First-principles data

reaction Ru(C6H6)(chd)* → Ru(chd)* + C6H6* on Ru(0001) precovered with 3.8 NH per nm², 1.59 nm² cell, chd: 1,3-cyclohexadiene by harmonic transition-state theory on rev-vdW-DF2 (remark: this method missed its lab check on clean surfaces' barriers; the path may rise further; only an estimate, as no saddle converged; may be too fast, as any rise to the separated fragments isn't counted) => lg(k_fwd/s⁻¹) at 200 °C 2.9, lg(k_fwd/s⁻¹) at 300 °C 4.5, lg(k_fwd/s⁻¹) at 400 °C 5.7
one Mn atom on free-standing monolayer 1H-MoSe2 with O in place of one Se of the upper face by RPBE on r2SCAN+rVV10 geometries (remark: not checked against measurements; assumes that the spin changes freely) => through-layer migration barrier for an atom landing on the upper face, relative to its landing site 1.90 eV, through-sheet diffusion barrier from below, starting at the landing site 1.38 eV
amorphous HfO2 with 6.7 F per nm², reaction Hf(hfac)* + 3 F* → Hf vacancy + HfF3(hfac)(g) at a top Hf atom (originally bonded to 5 F and 1 O), 1.19 nm² cell by ωB97M-V//r2SCAN+rVV10 (remark: not checked against measurements; a state may be metastable; one patch of a glass that a learned potential made; the surface is metastable, as it has a lower form) => desorption energy of the volatile etch product 4.99 eV
Co (P63/mmc), randomly placed P atoms on Co sites, 3.1 per 100 lattice sites, begun with parallel moments, atoms at rest, averaged over directions, two spin channels in parallel by LDA + Kubo-Greenwood on PBEsol geometries (remark: not checked against measurements; spin mixing could raise it) => residual electrical resistivity 24.9 μΩ cm, residual resistivity per unit defect concentration 8.0 μΩ cm per % of sites
adsorbate-free Cu(111), Cl atom (bonded to 3 Cu of the surface; one of 2 alike) of reacted GeCl2 (split into Ge (on Cu) and 2 × Cl (on Cu)), areal coverage of 1.14 per square nanometer by RPBE ΔSCF on r2SCAN+rVV10 geometries (remark: its lab check passed, but had no case like this; other products may be lower) => BE(Cl 2p3/2) relative to the Fermi edge with single-line experimental calibration 198.36 eV
the aqueous reaction HOOCCOOH + Zn(OH)(OGa(OH)2(H2O))(H2O)2 → Zn(OH)(OC(O)(C(O)(OH)))(H2O)2 + Ga(OH)3(H2O), undissociated molecules at 1 mol/L in pure water, no explicit solvent by PBE0-D3(BJ)/SMD//B3LYP-D4 (remark: checked against only a few measurements) => Gibbs free energy of reaction at 25 °C -6.7 kJ/mol
the reaction Al(C2H5)3* → Al(C2H5)2* + C2H5* on Al-terminated θ-CuAl2(001) by harmonic transition-state theory on RPBE//rev-vdW-DF2 (remark: the saddle has no imaginary mode on a rigid slab) => lg(k_fwd/s⁻¹) at 200 °C 8.6, lg(k_fwd/s⁻¹) at 300 °C 9.1, lg(k_fwd/s⁻¹) at 400 °C 9.5, log₁₀(k_−1/s⁻¹), reverse step, per site with θ = 1 for each reacting adsorbate, T = 300 °C 6.6, log10 of the reaction probability per incident gas molecule at 300 °C -9.2
product adduct of the vapor-phase abstraction step PtCl2(CO)2 + H → PtCl(CO)2 + HCl, S = 1/2 by PW6B95-D3(BJ)//ωB97X-D3(BJ) (remark: not checked against measurements; strong spin-orbit coupling is left out) => H − H(separated reactants) at 298 K -123.6 kJ/mol
tetragonal (P42/nmc) HfO2 co-doped with Y on 12.5% and Ti on 6.25% of the cation sites, with compensating vacancies on 3.12% of the O sites, σ = 0, single SQS configuration, Hf26Y4Ti2O62 by r2SCAN+rVV10 (remark: the tetragonal cell is distorted, and is tetragonal only on average) => average Z*_Born(Y) 3.98 e, average Z*_Born(Hf) 5.21 e, average Z*_Born(Ti) 4.99 e, average Z*_Born(O) -2.60 e
adsorbed SiHI on Si-terminated Mo5Si3(110) by r2SCAN+rVV10//rev-vdW-DF2 (remark: the same calculation in rev-vdW-DF2 missed its lab check) => E_form (ref. SiH4(g), HI(g), H2(g)) -1.89 eV
fcc metallic rhodium, substitutional vanadium atom by r²SCAN (remark: the same calculation in PBEsol missed its lab check) => isotropic elastic dipole (positive for lattice expansion) -1.6 eV
bare RuAl(110), O atom (bonded to H and C, and to Ru of the surface) of intact adsorbed HCOOH, coverage 1.00 per nm² by r2SCAN+rVV10 (remark: at best metastable, as a reacted form is lower) => d(O–H) 0.97 Å, d(O–C) 1.43 Å, O–Ru(surf) bond length 2.23 Å, height relative to the topmost heavy atom of the surface before adsorption 2.1 Å